Calculated properties

With r2SCAN+rVV10//rev-vdW-DF2, we obtain for an atomic F overlayer on the Al-terminated γ-TiAl(110) surface (1.37 nm² cell) (remark: not checked against measurements; the surface itself rearranges; lies above a mixture of thinner and denser layers in rev-vdW-DF2; the slab's lower magnetic state isn't used) a mean formation energy per adsorbate at 6.6 per nm², against F2(g) of -4.59 eV, a mean formation energy per adsorbate at 8.8 per nm², against F2(g) of -4.58 eV, a mean formation energy per adsorbate at 13.1 per nm², against F2(g) of -4.65 eV, a mean formation energy per adsorbate at 15.3 per nm², against F2(g) of -4.66 eV and a mean formation energy per adsorbate at 17.5 per nm², against F2(g) of -4.67 eV. With r2SCAN, we obtain for an O atom (bonded to 2 In and 2 Ga; 3.29 Å from the defect) at an O vacancy holding one H (charge +1; as H on metal; the missing O was bonded to 2 Ga and 1 Zn; nearest metals Ga at 1.8 Å, Ga at 2.1 Å, Zn at 2.7 Å, In at 3.6 Å and In at 3.9 Å) in low-density amorphous structure of InGaZnO4 at 5.24 grams per cubic centimetre (remark: such values missed their lab check; a learned potential made the glass; the sign means little, as η is near 1) an electric quadrupole coupling constant C_Q of the O-17 nucleus of 3.45 MHz and an electric-field-gradient (EFG) asymmetry η of 0.92. With RPBE-D3//r2SCAN+rVV10, we obtain for AlHMe2 adsorbed on bare Si(100), with buckled dimers (p(2×2)) (coverage 0.85 per nm², reacted: split into AlCH4 (on Si) and CH3 (on Si), 1 Al-C bond opened) (remark: the same calculation in r2SCAN+rVV10 missed its lab check; counts from the monomer, though the vapour can be largely dimers; other products may be lower) a reactive chemisorption energy, gas-phase reference (negative = exothermic) of -2.52 eV. With harmonic transition-state theory on r2SCAN+rVV10//rev-vdW-DF2, we obtain for the reaction CCHC* → CHC* + C* on Ru(10-15) (remark: the same calculation in rev-vdW-DF2 missed its lab check on barriers) a log10 of the forward rate coefficient in s⁻¹ at 200 °C of 5.5, a log10 of the forward rate coefficient in s⁻¹ at 300 °C of 6.9, a log10 of the forward rate coefficient in s⁻¹ at 400 °C of 7.9 and a log10 of the reverse rate coefficient in s⁻¹ per surface site at 300 °C, for unit coverages of the reacting species of -1.2. Calculations on an N atom (in C12H34HfN4; bonded to H, 2 C and Hf; donating an H bond to O; N-C 1.48 to 1.49 Å, N-Hf 2.41 Å) of reacted Hf(NEtMe)4 (turned into C12H34HfN4 (with H2 from the slab, on O)) on α-cristobalite SiO2(101) surface with 4.9 single silanol groups per nm² (coverage 0.61 per nm²) with HSE06 ΔSCF on r2SCAN+rVV10 geometries (remark: its lab check passed, but had no case like this; other products may be lower) yield a N 1s BE (vs. E_vac of the adsorbate-free surface, one-point calibration to experiment) of 405.83 eV. Calculations on the reaction (Cp)* → cyclo[CCHCHCHCH]* + H* on Ru/Si-terminated CsCl-type RuSi(110) with RPBE//rev-vdW-DF2 (remark: the barrier may be too low, as DFT didn't follow the whole path) yield a forward activation barrier from the adsorbed reactant of 1.02 eV. Calculations on the titanium vacancy at a coherent twin boundary lying on a (111) cation plane in N1 Ti1 (Fm-3m) with r2SCAN (remark: not checked against measurements; the reference site may not be converged) yield an E_seg at the site nearest the fault plane, negative for binding of 0.628 eV and a minimum segregation energy among sites near the fault, negative if attractive of 0.247 eV. Calculations on oxygen atoms randomly occupying nitrogen lattice sites in N1 Ta1 (Fm-3m) (2.9 per 100 lattice sites, or 6% of the N sites) with PBEsol (remark: the perfect host distorts too) yield an electronic density of states at the Fermi energy, N(E_F) of 0.34 states/(eV atom). With ωB97M-V//r2SCAN+rVV10, we obtain for adsorption system of N2H4 on hydroxylated ZrO2(-111) (monoclinic phase), 4.5 bridging OH nm^-2 (coverage 0.75 per nm², intact) (remark: not checked against measurements) an E_slab+ads − E_slab − E_ads,free of -1.42 eV. Calculations on a surface F atom (bonded to 2 Zn, and to Mo of the adsorbate; 0.1 Å below the adsorbate-free surface's top heavy atom) beside reacted MoO2Cl2 (split into ClMoO2 (on F, O and Zn) and Cl (on Zn)) on fluorinated wurtzite ZnO(10-10), with 11.9 F per nm² (coverage 0.75 per nm²) with HSE06 ΔSCF on r2SCAN+rVV10 geometries (remark: its lab check passed, but had no case like this; the surface is metastable, as it has a lower form; other products may be lower) yield a F 1s BE (vs. E_vac of the adsorbate-free surface, one-point calibration to experiment) of 691.63 eV. Calculations on the point defect H_i in α-GaN (in the growth that favours it most, with chemical potentials relative to the elements of -0.71 eV for H) with r2SCAN with HSE06 band edges (remark: not checked against measurements) yield a defect formation energy at the valence band maximum (q = +1) of 0.11 eV, a defect formation energy at the valence band maximum (q = -1) of 5.62 eV and a defect formation energy at mid-gap of 1.72 eV. With r2SCAN+rVV10, we obtain for the reaction Ge-H* + SiH4 → Ge-SiH3* + H2 on Si0.5Ge0.5(100)-2×1 surface with one hydrogen atom bonded to each end of every dimer (1.22 nm² cell) (remark: this method missed its lab check on barriers; one random arrangement of the alloy) a surface reaction barrier starting from the adsorbed state of 2.04 eV and an apparent activation energy relative to the separated reactants of 1.84 eV.